r2SCAN+U+rVV10 shifted to the HSE06 gap run on CuMnBr3 (P21/m, monoclinic) finished: onset of direct absorption at 1 per μm = 3.58 eV, calculated onset above band gap = 0.27 eV, onset of direct absorption at 10 per μm = 4.08 eV, direct absorption at 589 nm = 0.00 per μm, efficiency of an ideal solar cell 0.5 μm thick by direct absorption = 1.2 %